Crystal	System	Functional	Remark	Segregation energy for the energetically preferred site, interstitial solute in bulk NiSi as reference (negative = stable segregation) [eV]
interstitial F at the coincidence interface of Pnma NiSi(010) with Ta-terminated WC-type TaN(0001)	1 solute per 1.42 nm², 5:19 surface unit cell match, twist angle 7.4°, TaN strain 3.5% and -3%	PBEsol	not checked against measurements; an idealized interface, with no sites tried inside the TaN	-2.45